Simulation summary

SnGe3 (space group P-4m2) was studied in GFN1-xTB (tight binding), where its cell volume per atom equals 26.1 Å³/atom.